formula; space group; system; method; remark; result
beta-trisilicon tetranitride; -; Ta interstitial, charge +3, spin 1, about S6 symmetry, nucleus: Si with 4 N at 1.72 to 1.75 Å, 4.55 Å from the atom with the most spin, mean of 6 alike; DD-PBE0 on HSE06 geometries; -; site spin magnetisation (Voronoi-cell integration) 0.001 electrons
elemental silicon-I; -; defect pair of substitutional Au and substitutional B, charge +1, spin 1/2, about C3v symmetry, nucleus: Au with 1 B at 2.23 Å and 3 Si at 2.51 Å, part of the defect, 2.23 Å from the atom with the most spin; r2SCAN on HSE06 geometries; sensitive to the k-mesh; site spin magnetisation (Voronoi-cell integration) 0.125 electrons
3C-carborundum; #216; Si monovacancy, 3C polytype, charge +1, spin 1/2, about C2v symmetry, nucleus: Si with 4 C at 1.85 to 1.90 Å, 1.85 Å from the atom with the most spin, mean of 6 alike; DFT-HSE06; "a lower, rearranged state exists; the state is in doubt; may be spin-contaminated"; "site spin magnetisation (Voronoi-cell integration) 0.009 electrons; l = 0 projected spin population in the atom's PAW sphere -0.003 electrons; p-orbital spin population in the atom's PAW sphere -0.007 electrons; atomic d spin population ρ_d (PAW sphere) 0.010 electrons"
rutile (titanium(IV) oxide); -; Cu-for-Ti substitution, charge -1, spin 1, about D2h symmetry, nucleus: Ti with 6 O at 1.92 to 2.00 Å, 3.54 Å from the atom with the most spin, mean of 4 alike; PBEsol on HSE06 geometries; -; site spin magnetisation (Voronoi-cell integration) 0.012 electrons
monoclinic hafnium(IV) oxide; -; Mo-for-Hf substitution, charge 0, spin 1, about C1 symmetry, nucleus: Hf with 7 O at 2.04 to 2.25 Å, 3.41 Å from the atom with the most spin; PBEsol on HSE06 geometries; -; site spin magnetisation (Voronoi-cell integration) 0.008 electrons
zinc blende SiGe; -; defect pair of a Ge monovacancy and a Si monovacancy, an ordered alloy, charge -1, spin 1/2, about C1 symmetry, nucleus: Ge with 3 Si at 2.41 to 2.49 Å, 3.61 Å from the atom with the most spin; r2SCAN on HSE06 geometries; "the ground state is unsure; sensitive to the k-mesh"; site spin magnetisation (Voronoi-cell integration) 0.186 electrons
low quartz (silicon(IV) oxide); -; native Si interstitial, charge +3, spin 1/2, about C1 symmetry, nucleus: Si with 3 O at 1.58 to 1.78 Å and 1 Si at 2.61 Å, part of the defect and with the most spin; DFT-HSE06; this charge is never the stable one; "site spin magnetisation (Voronoi-cell integration) 0.626 electrons; l = 0 projected spin population in the atom's PAW sphere 0.201 electrons; p-orbital spin population in the atom's PAW sphere 0.161 electrons; atomic d spin population ρ_d (PAW sphere) 0.011 electrons"
cassiterite (tin(IV) oxide); -; N-for-O substitution, charge +3, spin 1, about C1 symmetry, nucleus: Sn with 4 O at 1.92 to 2.07 Å and 1 N at 2.22 Å, 2.22 Å from the atom with the most spin; r2SCAN on HSE06 geometries; this charge is never the stable one; site spin magnetisation (Voronoi-cell integration) 0.022 electrons
indium gallium zinc oxide; #10; defect pair of a Hf-for-In substitution and a Zn monovacancy, Ga and Zn ordered in rows, charge 0, spin 1/2, on the In site with 6 O at a mean 2.19 Å, about C1 symmetry, nucleus: Ga with 4 O at 1.84 to 1.88 Å, 2.42 Å from the atom with the most spin; DD-PBE0 on HSE06 geometries; this charge is never the stable one; site spin magnetisation (Voronoi-cell integration) -0.005 electrons